DFT results

formula & space group & system & method & remark & result & experimental value \\
\hline
(110)-oriented zincblende zinc sulfide surface & #216 & t_film = 7.7 Å & MACE-MPA-0+D3(BJ) (machine-learned potential) & - & specific surface energy 0.70 J m⁻² & - \\
LaSiGeNbO₈ & #119 & - & SevenNet-0 (machine-learned potential) & - & ω_max(Γ) of the simulation cell 982.1 cm-1; ΔH_mix relative to LaSi₂NbO₈ (I4̄m2) and LaGe₂NbO₈ (I4̄m2) -12.54 meV per atom & - \\
AlBN₂ & #156 & - & r²SCAN & - & calculated smallest valence-to-conduction band gap at the same k-point 5.535 eV & - \\
Ta5NbO15 & P1 & - & r2SCAN+D3(BJ)-ATM & doubtful: it includes the strain energy of another functional's geometry & formation energy per atom -3.00 eV/atom & - \\
Al₂PAs & #156 & - & HSEsol & - & calculated energy band gap 2.35 eV & - \\
W3Re & Immm & - & EAM (force field) & - & atomic volume 15.1 Å3/atom & - \\
(101̄0)-oriented alpha-sodium disulfide surface & #189 & t_film = 17.7 Å & HSE06@PBE & - & calculated smallest valence-to-conduction band gap at the same k-point 2.342 eV & - \\
W & Im-3m & (111) surface, 7.4 Å film & GGA-PBE & - & nearest-neighbor distance averaged over all atoms 2.608 angstrom; extent of the slab's atomic coordinates along the surface normal 5.932 angstrom; shortest interatomic distance 2.535 angstrom & - \\
1T-tin diselenide & - & Ga-for-Sn substitution, 1 of 9 replaced & r2SCAN+D3(BJ) & doubtful: the moment doesn't fit the electron count, so bands are partly filled on this k-mesh & total magnetization of the cell 0.744 Bohr magnetons; largest on-site spin moment 0.081 Bohr magnetons & - \\
(110)-oriented CuSn₄ surface & #68 & t_film = 5.7 Å & GGA-PBEsol & doubtful: it includes the strain energy of another functional's geometry & specific surface energy 0.57 J m⁻² & - \\
CuO & P42/mmc & - & GGA-PBEsol & doubtful: it includes the strain energy of another functional's geometry & formation energy per atom -0.60 eV/atom & CuO (C2/c): formation enthalpy = -157 kJ/mol (298 K) \\
Hf₂Ti₂NbC₂N₃ & #44 & - & LDA & doubtful: it includes the strain energy of another functional's geometry & formation energy per atom -1.75 eV/atom & - \\